{"compound": "pyrite IrTe2", "method": "PBE+D3(BJ)", "formation energy [eV atom⁻¹]": -0.3}